First-principles data

compound & space group & system & theory & remark & result \\
\hline
HfZr2TaSe8 & P2/m & neutral Se vacancy (site 2 of 4), 24-atom cell & rVV10 & - & density of electronic states g(E) within roughly 0.4 eV on either side of the Fermi level 0.387 states/eV per atom \\
La-Y-Ru compound LaYRu$_{4}$ & F$\bar{4}$3m & Pt$_{\mathrm{Ru}}$ center, 1 in 16 & N12 & - & density of electronic states g(E) within roughly 0.4 eV on either side of the Fermi level 1.280 states/eV per atom \\
Fe-Pt-Pd compound Fe$_{3}$PtPd$_{2}$ & Cmmm & neutral v$_{\mathrm{Pt}}$ center, 36-atom cell & PBEsol & - & density of electronic states g(E) within roughly 0.4 eV on either side of the Fermi level 0.792 states/eV per atom; spin polarisation near the Fermi level -52.06 %; cell spin magnetic moment 58.71 Bohr magnetons; maximum spin magnetic moment on a single atom 3.003 Bohr magnetons \\
titanium tantalum niobium carbide Ti$_{2}$TaNbC$_{4}$ & Pmmm & B$_{\mathrm{C}}$ center (next to 2 Ta and 4 Ti), 1 in 16 & r2SCAN & - & density of electronic states g(E) within roughly 0.4 eV on either side of the Fermi level 0.271 states/eV per atom \\
Ti-Ru-Al compound TiRuAl$_{5}$ & P4/mmm & Co$_{\mathrm{Ru}}$ center, 1 in 4 & r2SCAN & - & density of electronic states g(E) within roughly 0.4 eV on either side of the Fermi level 0.395 states/eV per atom \\
In$_{5}$Ga$_{2}$Te$_{5}$Se$_{2}$ & Cm & Bi$_{\mathrm{In}}$ center (site 4 of 5), 1 in 15 & r2SCAN & - & density of electronic states g(E) within roughly 0.4 eV on either side of the Fermi level 0.394 states/eV per atom \\
Ca-Pd-Ag compound Ca$_{3}$PdAg$_{2}$ & P4/mmm & neutral v$_{\mathrm{Ag}}$ center, 24-atom cell & r2SCAN & - & density of electronic states g(E) within roughly 0.4 eV on either side of the Fermi level 0.544 states/eV per atom \\
zirconium aluminum carbide Zr$_{4}$AlC$_{3}$ & P6$_{3}$/mmc & neutral Zr$_{\mathrm{i}}$ center, 48-atom cell & OFR2 & - & density of electronic states g(E) within roughly 0.4 eV on either side of the Fermi level 0.250 states/eV per atom \\
Al$_{4}$N$_{2}$AsP & Cc & - & PBEsol & - & density of electronic states g(E) within roughly 0.4 eV on either side of the Fermi level 0.098 states/eV per atom; formation energy referenced to the Pmn21 phases of Al$_{2}$NP and Al$_{2}$NAs 4.623 meV atom⁻¹ \\
hafnium zirconium nitride Hf$_{2}$Zr$_{2}$N$_{3}$ & P$\bar{1}$ & S$_{\mathrm{N}}$ center (next to 2 Hf and 4 Zr), 1 in 12 & r2SCAN & - & density of electronic states g(E) within roughly 0.4 eV on either side of the Fermi level 0.377 states/eV per atom \\
Sc-Ru-Ni compound Sc$_{3}$Ru$_{2}$Ni & P4/mmm & - & LDA & - & density of electronic states g(E) within roughly 0.4 eV on either side of the Fermi level 0.573 states/eV per atom \\
MoCoP & Pnma & - & PBEsol & - & density of electronic states g(E) within roughly 0.4 eV on either side of the Fermi level 0.693 states/eV per atom \\
Sr-Au-Ag compound Sr$_{5}$Au$_{2}$Ag & Fmmm & - & HSE03 & - & density of electronic states g(E) within roughly 0.4 eV on either side of the Fermi level 0.566 states/eV per atom \\
rocksalt NiO & - & Sb$_{\mathrm{Ni}}$ center, 1 in 16 & r2SCAN & not the ground state; doubtful: two programs disagree under PBEsol & density of electronic states g(E) within roughly 0.4 eV on either side of the Fermi level 0.227 states/eV per atom; cell spin magnetic moment 28.98 Bohr magnetons; maximum spin magnetic moment on a single atom 1.638 Bohr magnetons \\
iron cobalt aluminum carbide FeCo$_{2}$AlC & P2/m & Mn$_{\mathrm{Fe}}$ center, 1 in 6 & r2SCAN & - & density of electronic states g(E) within roughly 0.4 eV on either side of the Fermi level 0.599 states/eV per atom; spin polarisation near the Fermi level -30.77 %; cell spin magnetic moment 23.77 Bohr magnetons; maximum spin magnetic moment on a single atom 2.309 Bohr magnetons \\
Ca-Y-Rh-Pd compound CaYRhPd & F$\bar{4}$3m & - & PBEsol & - & density of electronic states g(E) within roughly 0.4 eV on either side of the Fermi level 0.452 states/eV per atom \\
Y-Mn-Au compound Y$_{3}$MnAu$_{5}$ & R$\bar{3}$ & Ga$_{\mathrm{Au}}$ center (8-fold site), 1 in 20 & r2SCAN & - & density of electronic states g(E) within roughly 0.4 eV on either side of the Fermi level 0.546 states/eV per atom; spin polarisation near the Fermi level -4.62 %; cell spin magnetic moment 16.69 Bohr magnetons; maximum spin magnetic moment on a single atom 4.316 Bohr magnetons \\
Fe3Co2Ni3 & P4mm & - & PBEsol & - & density of electronic states g(E) within roughly 0.4 eV on either side of the Fermi level 1.146 states/eV per atom; spin polarisation near the Fermi level -41.62 %; maximum spin magnetic moment on a single atom 2.535 Bohr magnetons \\
Y-Fe-Ga compound YFe$_{6}$Ga$_{6}$ & Immm & neutral Fe$_{\mathrm{Ga}}$ center (site 2 of 3), 26-atom cell & HSE06 & - & density of electronic states g(E) within roughly 0.4 eV on either side of the Fermi level 0.372 states/eV per atom; spin polarisation near the Fermi level -17.27 %; cell spin magnetic moment 34.08 Bohr magnetons; maximum spin magnetic moment on a single atom 3.292 Bohr magnetons \\
La2SbTe3 & P4/nmm & P substituting for Te (site 1 of 3), 16.7% P & r2SCAN+D4 & - & density of electronic states g(E) within roughly 0.4 eV on either side of the Fermi level 0.200 states/eV per atom \\
magnesium yttrium aluminum nitride MgY$_{2}$AlN & P4/mmm & neutral Mg$_{\mathrm{Y}}$ center, 40-atom cell & r2SCAN+SOC & - & density of electronic states g(E) within roughly 0.4 eV on either side of the Fermi level 0.211 states/eV per atom \\
Hf-In compound HfIn$_{2}$ & P4/mmm & Ge$_{\mathrm{In}}$ center, 1 in 16 & r2SCAN & - & density of electronic states g(E) within roughly 0.4 eV on either side of the Fermi level 0.628 states/eV per atom \\
Sr-Mg-Sc-Au compound SrMg$_{2}$ScAu$_{4}$ & R$\bar{3}$m & neutral Sc$_{\mathrm{Au}}$ center (4-fold site), 32-atom cell & LDA & - & density of electronic states g(E) within roughly 0.4 eV on either side of the Fermi level 0.582 states/eV per atom \\
molybdenum nitride Mo$_{3}$N$_{2}$ & R$\bar{3}$m & - & HSE06 & - & density of electronic states g(E) within roughly 0.4 eV on either side of the Fermi level 0.384 states/eV per atom \\